Simulation summary

a Si dangling bond (backed by two O and one Si) near the interface of SiO2 on Si0.75Ge0.25(110) strained to Si (1.4 Å into the amorphous SiO2 from interface 1, total charge 0, reaction: Si• + NH3 → Si-NH2 + H) was studied in HISS + transition-state theory with a kT/h prefactor (remark: one path at one site in one model; the released atom ends up bonded, not free; an end point may not be fully relaxed; more than one step, with one saddle converged; not checked against measurements), where its log10 of the zero-point-corrected forward rate per second (at 125 °C) equals 11.0 and its log10 of the zero-point-corrected forward rate per second (at 400 °C) equals 12.0.
Within r²SCAN + transition-state theory with a kT/h prefactor, O-vacancy defect near the interface of an amorphous Al₂O₃ film on amorphous InGaZnO₄ (1.5 Å into the amorphous InGaZnO4 from interface 1, total charge +1, reaction: H in the O vacancy → the vacancy + H on a nearby anion) (remark: one path at one site in one model; not checked against measurements) is found to have a log10 of the zero-point-corrected forward rate per second (at 125 °C) of -4.3, a log10 of the zero-point-corrected forward rate per second (at 400 °C) of 3.0, a log10 of the zero-point-corrected reverse rate per second (at 125 °C) of 2.1 and a log10 of the zero-point-corrected reverse rate per second (at 400 °C) of 6.8.
Within HISS + transition-state theory with a kT/h prefactor, a trivalent silicon defect (neighbors: 2 Ge + 1 O) near the interface of Si-lattice-matched strained Si₀.₇₅Ge₀.₂₅(001) with a HfO₂-on-SiO₂ dielectric (0.4 Å into the Si0.75Ge0.25 from interface 4, the lower (001) face of Si0.75Ge0.25 against SiO2, total charge 0, reaction: Si-H → bare Si + H on a nearby anion) (remark: one path at one site in one model; the same calculation in HSE06 missed its lab check) is found to have a log10 of the zero-point-corrected forward rate per second (at 125 °C) of -23.4 and a log10 of the zero-point-corrected forward rate per second (at 400 °C) of -8.3.
a Si dangling bond (backed by two O and one Si) near the interface of SiO2 on Si(001) (model 2) (0.9 Å into the amorphous SiO2 from interface 1, total charge 0, reaction: Si-H + H2O → Si-OH + H2) was studied in RPBE + transition-state theory with a kT/h prefactor (remark: one path at one site in one model; not checked against measurements), where its log10 of the zero-point-corrected forward rate per second (at 125 °C) equals -5.0 and its log10 of the zero-point-corrected forward rate per second (at 400 °C) equals 2.5.
an O vacancy near the interface of amorphous HfO2 on amorphous In2O3 (1.6 Å into the amorphous In2O3 from interface 2, total charge +1, reaction: H in the O vacancy → the vacancy + H on a nearby anion) was studied in HSE06 + transition-state theory with a kT/h prefactor (remark: one path at one site in one model; an end point may not be fully relaxed; not checked against measurements), where its log10 of the zero-point-corrected forward rate per second (at 125 °C) equals 1.0 and its log10 of the zero-point-corrected forward rate per second (at 400 °C) equals 6.1.
Within HISS + transition-state theory with a kT/h prefactor, a dangling-bond center As2O≡In• near the interface between HfO₂ and an In-terminated InAs(001) substrate (0.3 Å into the InAs from interface 1, the upper cation-terminated (001) face of InAs against HfO2, total charge +1, reaction: In-H + H on an anion → bare In + H2) (remark: one path at one site in one model; an end point may not be fully relaxed; not checked against measurements) is found to have a log10 of the zero-point-corrected forward rate per second (at 125 °C) of 2.2 and a log10 of the zero-point-corrected forward rate per second (at 400 °C) of 6.8.
Within r²SCAN + transition-state theory with a kT/h prefactor, a Si DB backed by three Si atoms near the Si(001)/HfO₂ interface (0.7 Å into the Si from interface 2, the lower (001) face of Si against HfO2, total charge +1, reaction: Si-H + H on an anion → bare Si + H2) (remark: one path at one site in one model; may include a change elsewhere in the stack; the same calculation in HSE06 missed its lab check) is found to have a log10 of the zero-point-corrected forward rate per second (at 125 °C) of -8.0 and a log10 of the zero-point-corrected forward rate per second (at 400 °C) of 0.8.
a Si dangling bond back-bonded to three C atoms near the interface of SiO₂ on the polar faces of 4H-SiC (model 2) (0.7 Å into the 4H-SiC from interface 1, the Si face, (0001), of 4H-SiC against SiO2, total charge 0, reaction: Si• + H2 → Si-H + H) was studied in LC-ωPBE + transition-state theory with a kT/h prefactor (remark: one path at one site in one model; the same calculation in HSE06 missed its lab check), where its log10 of the zero-point-corrected forward rate per second (at 125 °C) equals 7.7 and its log10 of the zero-point-corrected forward rate per second (at 400 °C) equals 10.1.
a regular Hf-O bond near the interface of amorphous HfO2 on amorphous InGaZnO4 (1.5 Å into the amorphous HfO2 from interface 2, total charge 0, reaction: Hf-O + H2 → Hf-H + H-O) was studied in HISS + transition-state theory with a kT/h prefactor (remark: one path at one site in one model; an end point may not be fully relaxed; not checked against measurements), where its log10 of the zero-point-corrected forward rate per second (at 125 °C) equals 3.6, its log10 of the zero-point-corrected forward rate per second (at 400 °C) equals 7.6, its log10 of the zero-point-corrected reverse rate per second (at 125 °C) equals 9.6 and its log10 of the zero-point-corrected reverse rate per second (at 400 °C) equals 11.2.
defect-free O site near the all-amorphous interface of Al₂O₃ on In₃GaZn₂O₈ (5.2 Å into the amorphous Al2O3 from interface 1, total charge +1, reaction: O-H → H on another O, sought towards the channel's middle) was studied in r²SCAN + transition-state theory with a kT/h prefactor (remark: one path at one site in one model; not checked against measurements), where its log10 of the zero-point-corrected forward rate per second (at 125 °C) equals 8.5, its log10 of the zero-point-corrected forward rate per second (at 400 °C) equals 10.5, its log10 of the zero-point-corrected reverse rate per second (at 125 °C) equals 6.1 and its log10 of the zero-point-corrected reverse rate per second (at 400 °C) equals 9.1.
an N dangling bond (backed by three Ga) near the interface of SiO2 on the polar faces of GaN (0.9 Å into the GaN from interface 2, the N face, (000-1), of GaN against SiO2, total charge 0, reaction: N• + H2 → N-H + H) was studied in RPBE + transition-state theory with a kT/h prefactor (remark: one path at one site in one model; a higher saddle may be missing; not checked against measurements), where its log10 of the zero-point-corrected forward rate per second (at 125 °C) equals -5.2, its log10 of the zero-point-corrected forward rate per second (at 400 °C) equals 2.4, its log10 of the zero-point-corrected reverse rate per second (at 125 °C) equals -7.6 and its log10 of the zero-point-corrected reverse rate per second (at 400 °C) equals 1.0.
a (Si2Ga)≡N• dangling bond near the Si₃N₄/polar GaN interfaces (1.3 Å into the amorphous Si3N4 from interface 1, the Ga face, (0001), of GaN against Si3N4, total charge 0, reaction: N-H + H′2 → N-H′ + HH′) was studied in r²SCAN + transition-state theory with a kT/h prefactor (remark: one path at one site in one model; an end point may not be fully relaxed; more than one step, with one saddle converged; not checked against measurements), where its log10 of the zero-point-corrected forward rate per second (at 125 °C) equals 0.0 and its log10 of the zero-point-corrected forward rate per second (at 400 °C) equals 5.5.
oxygen vacancy (V_O) in the vicinity of the Si₄O₅N₂/Si(001) interface (0.3 Å into the amorphous Si4O5N2 from interface 1, total charge 0, reaction: Si-Si + HF → Si-F + H-Si) was studied in r²SCAN + transition-state theory with a kT/h prefactor (remark: one path at one site in one model; the reactants have a lower arrangement; not checked against measurements), where its log10 of the zero-point-corrected forward rate per second (at 125 °C) equals 10.1 and its log10 of the zero-point-corrected forward rate per second (at 400 °C) equals 11.5.
an O vacancy near the interface of amorphous Al2O3 on amorphous InGa3Zn2O8 (5.1 Å into the amorphous Al2O3 from interface 2, total charge 0, reaction: the O vacancy + H2 → 2 H on its cations) was studied in HISS + transition-state theory with a kT/h prefactor (remark: one path at one site in one model; the reactants have a lower arrangement; not checked against measurements), where its log10 of the zero-point-corrected forward rate per second (at 125 °C) equals 2.5 and its log10 of the zero-point-corrected forward rate per second (at 400 °C) equals 7.0.
Within r²SCAN + transition-state theory with a kT/h prefactor, a three-Ga-backed As dangling-bond trap near the HfO₂-on-GaAs(110) interface (1.2 Å into the GaAs from interface 2, the lower (110) face of GaAs against HfO2, total charge 0, reaction: As• + H2 → As-H + H) (remark: one path at one site in one model; the released atom ends up bonded, not free; not checked against measurements) is found to have a log10 of the zero-point-corrected forward rate per second (at 125 °C) of 4.7, a log10 of the zero-point-corrected forward rate per second (at 400 °C) of 8.3, a log10 of the zero-point-corrected reverse rate per second (at 125 °C) of 4.5 and a log10 of the zero-point-corrected reverse rate per second (at 400 °C) of 8.1.
Within HSE06 + transition-state theory with a kT/h prefactor, a regular Si-N bond near the interface of Si2N2O on Si(001) (2.2 Å into the amorphous Si2N2O from interface 1, total charge 0, reaction: Si-N + HF → Si-F + H-N) (remark: one path at one site in one model; the bonds that change differ from those named; may include a change elsewhere in the stack; more than one step, with one saddle converged; not checked against measurements) is found to have a log10 of the zero-point-corrected forward rate per second (at 125 °C) of 5.8, a log10 of the zero-point-corrected forward rate per second (at 400 °C) of 8.9, a log10 of the zero-point-corrected reverse rate per second (at 125 °C) of -17.5 and a log10 of the zero-point-corrected reverse rate per second (at 400 °C) of -4.9.
Within HISS + transition-state theory with a kT/h prefactor, near-interface trivalent silicon (two Si back bonds, one O back bond), HfSiO₄ on Si(001) (0.7 Å into the Si from interface 1, the upper (001) face of Si against HfSiO4, total charge 0, reaction: Si• + H2 → Si-H + H) (remark: one path at one site in one model; the released atom ends up bonded, not free; the same calculation in HSE06 missed its lab check) is found to have a log10 of the zero-point-corrected forward rate per second (at 125 °C) of 3.6 and a log10 of the zero-point-corrected forward rate per second (at 400 °C) of 7.6.
Within r²SCAN + transition-state theory with a kT/h prefactor, O-vacancy defect near the interface of an amorphous HfO₂ film on amorphous In₃GaZn₂O₈ (1.4 Å into the amorphous HfO2 from interface 2, total charge +1, reaction: H in the O vacancy → the vacancy + H on a nearby anion) (remark: one path at one site in one model; not checked against measurements) is found to have a log10 of the zero-point-corrected forward rate per second (at 125 °C) of -1.6, a log10 of the zero-point-corrected forward rate per second (at 400 °C) of 4.5, a log10 of the zero-point-corrected reverse rate per second (at 125 °C) of 3.3 and a log10 of the zero-point-corrected reverse rate per second (at 400 °C) of 7.4.
Within r²SCAN + transition-state theory with a kT/h prefactor, non-defect Hf-O bond near the interface of a-SiO₂ covered by a-HfO₂ (2.1 Å into the amorphous HfO2 from interface 1, total charge 0, reaction: among the atoms of Hf-O + NH3, a step that breaks Hf-O, Hf-O, Hf-O, Hf-O, Hf-O, Hf-O, Hf-O and N-H and forms Hf-O, Hf-N, Hf-O and O-H) (remark: one path at one site in one model; a more direct path may be much lower; an end point may not be fully relaxed; more than one step, with one saddle converged; not checked against measurements) is found to have a log10 of the zero-point-corrected forward rate per second (at 125 °C) of -18.9 and a log10 of the zero-point-corrected forward rate per second (at 400 °C) of -5.7.
Within HSE06 + transition-state theory with a kT/h prefactor, O vacancy in the vicinity of the a-InGaZnO₄/a-SiO₂ interface (model no. 2) (6.6 Å into the amorphous InGaZnO4 from interface 1, total charge +2, reaction: H in the O vacancy + H on a nearby anion → the vacancy + H2) (remark: one path at one site in one model; the reactants have a lower arrangement; not checked against measurements) is found to have a log10 of the zero-point-corrected forward rate per second (at 125 °C) of -4.2 and a log10 of the zero-point-corrected forward rate per second (at 400 °C) of 3.0.
a regular Al-O bond near the interface of Al2O3 on Ge(001) (0.9 Å into the amorphous Al2O3 from interface 1, the upper (001) face of Ge against Al2O3, total charge 0, reaction: Al-O + H2 → Al-H + H-O) was studied in RPBE + transition-state theory with a kT/h prefactor (remark: one path at one site in one model; not checked against measurements), where its log10 of the zero-point-corrected forward rate per second (at 125 °C) equals -17.7 and its log10 of the zero-point-corrected forward rate per second (at 400 °C) equals -5.0.
Within r²SCAN + transition-state theory with a kT/h prefactor, an O vacancy near the amorphous-Al₂O₃/bixbyite-In₂O₃(001) interface (0.1 Å into the bixbyite In2O3 from interface 2, total charge +1, reaction: H in the O vacancy → the vacancy + H on a nearby anion) (remark: one path at one site in one model; may include a change elsewhere in the stack; not checked against measurements) is found to have a log10 of the zero-point-corrected forward rate per second (at 125 °C) of -5.1, a log10 of the zero-point-corrected forward rate per second (at 400 °C) of 2.5, a log10 of the zero-point-corrected reverse rate per second (at 125 °C) of -8.7 and a log10 of the zero-point-corrected reverse rate per second (at 400 °C) of 0.4.
a Si dangling bond (backed by two Si and one Ge) near the interface of HfO2/SiO2 on Si0.5Ge0.5(001) strained to Si (0.6 Å into the Si0.5Ge0.5 from interface 4, the lower (001) face of Si0.5Ge0.5 against SiO2, total charge 0, reaction: Si• + H2 → Si-H + H) was studied in r²SCAN + transition-state theory with a kT/h prefactor (remark: one path at one site in one model; the released atom ends up bonded, not free; the same calculation in HSE06 missed its lab check), where its log10 of the zero-point-corrected forward rate per second (at 125 °C) equals 2.3 and its log10 of the zero-point-corrected forward rate per second (at 400 °C) equals 6.9.
oxygen vacancy (V_O) in the vicinity of the Al₂O₃/Si(001) interface (0.2 Å into the amorphous Al2O3 from interface 1, the upper (001) face of Si against Al2O3, total charge +1, reaction: H in the O vacancy → the vacancy + H on a nearby anion) was studied in r²SCAN + transition-state theory with a kT/h prefactor (remark: one path at one site in one model; more than one step, with one saddle converged; not checked against measurements), where its log10 of the zero-point-corrected forward rate per second (at 125 °C) equals -9.2, its log10 of the zero-point-corrected forward rate per second (at 400 °C) equals 0.0, its log10 of the zero-point-corrected reverse rate per second (at 125 °C) equals -5.9 and its log10 of the zero-point-corrected reverse rate per second (at 400 °C) equals 2.0.